According to our DFT code (r2SCAN), MoSe₂ containing 10^20.6 Nb atoms/cm³, grown at 900 °C and anion richness 0.8 (0 = anion-poor, 1 = anion-rich) (remark: in holes, at the solubility limit) has a log10 of the doping limit per cubic centimeter of 20.85.
At the HSE (33% exact exchange) defect energies in mass action level, GaP with 10% GaAs, doped with 10^19.1 cm⁻³ Be, grown at 1000 °C with anion share 0.45 (remark: in holes, at the solubility limit) shows a log10 of the doping limit per cubic centimeter of 19.48.
At the VASP (PBEsol with hybrid band edges) level, SnS containing 10^17 Na atoms/cm³, grown at 300 °C and anion richness 1 (0 = anion-poor, 1 = anion-rich) (remark: in holes, at the solubility limit) shows a log10 of the doping limit per cubic centimeter of 19.70.
At the VASP (PBEsol) level, GaSe containing 10^17.55 P atoms/cm³, grown at 800 °C and anion richness 1 (0 = anion-poor, 1 = anion-rich) (remark: in holes, at the solubility limit) shows a log10 of the doping limit per cubic centimeter of 17.73.
At the VASP (PBEsol with hybrid band edges) level, Ge:Ga ([Ga] = 10^19.75 cm⁻³) grown at 700 °C (remark: in holes, at the solubility limit) shows a log10 of the doping limit per cubic centimeter of 20.49.
According to VASP (PBEsol), ZnTe containing 10^17.65 Li atoms/cm³, grown at 600 °C and anion richness 1 (0 = anion-poor, 1 = anion-rich) (remark: in holes, at the solubility limit) has a log10 of the doping limit per cubic centimeter of 20.03.
At the VASP (PBEsol with hybrid band edges) level, GaSb doped with zinc (10^19.65 cm⁻³) and tellurium (10^17.55 cm⁻³) and annealed at 400 °C following growth at 400 °C in 10^−1 bar of hydrogen with anion share 1 (remark: in holes, at the solubility limit) shows a log10 of the doping limit per cubic centimeter of 20.21.
At the VASP (PBEsol with hybrid band edges) level, SnO containing 10^19.1 Na atoms/cm³, grown at 620 °C and anion richness 1 (0 = anion-poor, 1 = anion-rich) (remark: in holes, at the solubility limit) shows a log10 of the doping limit per cubic centimeter of 18.99.
At the DFT code (r2SCAN) level, SnSe containing 10^19.95 Na atoms/cm³, grown at 700 °C and anion richness 1 (0 = anion-poor, 1 = anion-rich) (remark: in holes, at the solubility limit) shows a log10 of the doping limit per cubic centimeter of 20.68.
At the HSE (33% exact exchange) defect energies in mass action level, AlSb containing 10^19.9 Be atoms/cm³, grown at 900 °C and anion richness 0.7 (0 = anion-poor, 1 = anion-rich) (remark: in holes, at the solubility limit) shows a log10 of the doping limit per cubic centimeter of 19.61.
At the HSE (33% exact exchange) defect energies in mass action level, GaAs grown in a hydrogen ambient (10^−1 bar, 1000 °C, anion share 0.69) with Zn at a doping level of 10^20.7 cm⁻³ and given a post-growth anneal at 550 °C (remark: in holes, at the solubility limit) shows a log10 of the doping limit per cubic centimeter of 20.33.
At the DFT code (r2SCAN) level, Cu₂O containing 10^15 N atoms/cm³, grown at 600 °C and anion richness 0 (0 = anion-poor, 1 = anion-rich) (remark: in holes, at the solubility limit) shows a log10 of the doping limit per cubic centimeter of 19.14.
At the VASP (PBEsol) level, WS₂ containing 10^20.7 Nb atoms/cm³, grown at 1100 °C and anion richness 0.7 (0 = anion-poor, 1 = anion-rich) (remark: in holes, at the solubility limit) shows a log10 of the doping limit per cubic centimeter of 20.87.
According to VASP (PBEsol), 4H-SiC:Al ([Al] = 10^20.7 cm⁻³, growth temperature 2200 °C, anion share 0.9) (remark: in holes, at the solubility limit) has a log10 of the doping limit per cubic centimeter of 20.69.
At the VASP (PBEsol) level, ZnTe, doped with 10^18.3 cm⁻³ As, grown at 1000 °C with anion share 0.3 and 10^−1 bar of hydrogen, annealed at 500 °C (remark: in holes, at the solubility limit) shows a log10 of the doping limit per cubic centimeter of 20.43.
At the DFT code (r2SCAN) level, MoS₂ containing 10^19.8 Nb atoms/cm³, grown at 1100 °C and anion richness 0.85 (0 = anion-poor, 1 = anion-rich) (remark: in holes, at the solubility limit) shows a log10 of the doping limit per cubic centimeter of 20.89.